methylated amorphous SiO2 (a model of SiOCH), with 2.8 Si-CH3 and 1.4 OH per nm², reaction O-H* + Ru(EtCp)2 → O-Ru(EtCp)* + EtCpH (Ru(EtCp)2 = bis(ethylcyclopentadienyl)ruthenium) at a full inhibitor layer of butyltrihydroxysilane (bound by Si(nBu)(OH)3 → SiC4H11O3* + H*; 2.8 per nm²), 1.45 nm² cell, gas at 10 Pa by transition-state theory on optB88-vdW//r2SCAN+rVV10 (remark: not checked against measurements; a higher saddle may lie on the way; a lower path may exist; one patch of a glass that a learned potential made; the slab may have a lower form; with estimated vibrations) => log10 of the net rate per site in s⁻¹ at 150 °C, ignoring competing reactions -36.9, log10 of the net rate per site in s⁻¹ at 250 °C, ignoring competing reactions -30.1, log10 of the net rate per site in s⁻¹ at 350 °C, ignoring competing reactions -25.4